## tetragonal IrPd4Zn5 (P4/mmm, tetragonal)
LDA results
density of states within about 0.2 eV of the Fermi level: 0.272 states/eV per atom

## orthorhombic Ni2Co5Cu (Cmmm, orthorhombic)
HSE06 results
density of states within about 0.2 eV of the Fermi level: 0.265 states/eV per atom
spin polarisation near the Fermi level: -24.31 %
largest spin moment on one atom: 2.068 μB